According to HSE06 hybrid DFT, Al on Hf's site next to Y on Hf's site in monoclinic HfO2 (space group P21/c) (remark: the host may rearrange around Al_Hf–Y_Hf(0)) has a metastable (0/-1) acceptor level above the valence band of 1.67 eV and a metastable (0/-1) acceptor level below the conduction band of 4.02 eV.